Formula & Case & Method & Remark & BE(O 1s) relative to E_vac of the surface prior to adsorption (single-line experimental calibration) [eV] \\
\hline
β-Si3N4(0001) surface with 6.0 NH2 and 6.0 NH groups per nm² & O atom (in C3H9AlNO; bonded to C and Al; accepting 2 H bonds from N) of the adsorbed product of the step N-AlMe(OiPr)* + NH3 → N-Al(NH2)(OiPr)* + CH4 (earlier: AlMe2(OiPr) monomer binds at N-H and loses Me as CH4), coverage 0.67 per nm² & r2SCAN ΔSCF on r2SCAN+rVV10 geometries & its lab check passed, but had no case like this; the product may have lower forms & 534.85 \\